| crystal | symmetry | functional | remark | result |
|---|---|---|---|---|
| TiMoN2 | P4/mmm | PET-OMAD-S (machine-learned potential) | - | arithmetic mean of the Voigt and Reuss shear moduli 116.1 GPa; isotropic Young's modulus in the Voigt–Reuss–Hill (VRH) scheme 308.4 GPa; elastic constant C$_{11}$ 438.4 GPa; elastic constant C$_{12}$ 309.6 GPa; elastic constant C$_{13}$ 146.3 GPa; elastic constant C$_{33}$ 611.3 GPa |
| Hf$_3$Zr$_2$N$_5$ | R$\bar{3}$m, rhombohedral | MACE-MPA-0 (machine-learned potential) | - | arithmetic mean of the Voigt and Reuss shear moduli 130.5 GPa; isotropic Young's modulus in the Voigt–Reuss–Hill (VRH) scheme 336.0 GPa; elastic constant C$_{11}$ 434.9 GPa; elastic constant C$_{12}$ 172.0 GPa; elastic constant C$_{13}$ 191.5 GPa; elastic constant C$_{33}$ 392.8 GPa |
| VTaCSi | R3m, rhombohedral | MACE-MPA-0 (machine-learned potential) | - | arithmetic mean of the Voigt and Reuss shear moduli 47.12 GPa; isotropic Young's modulus in the Voigt–Reuss–Hill (VRH) scheme 129.8 GPa; elastic constant C$_{11}$ 275.9 GPa; elastic constant C$_{12}$ 123.7 GPa; elastic constant C$_{13}$ 135.0 GPa; elastic constant C$_{33}$ 246.1 GPa |
| α-CsSnI3 | Pm-3m | PBEsol+D3(BJ) | doubtful: differences from other cells or methods may come from unequal k-meshes, smearings or other settings | arithmetic mean of the Voigt and Reuss shear moduli 9.08 GPa; isotropic Young's modulus in the Voigt–Reuss–Hill (VRH) scheme 23.70 GPa; elastic constant C$_{11}$ 50.48 GPa; elastic constant C$_{12}$ 5.10 GPa; elastic constant C$_{44}$ 4.38 GPa |